Computed values

barium difluoride in #225 (fluorite-type structure, in shear on (111) along [11-2], other stresses relaxed) was studied in r2SCAN (remark: past the peak, where the crystal may have given way; past the first instability in r2SCAN), where its distance between the F-F neighbours that the load stretches most (at 35.9% shear strain) equals 3.791 Å.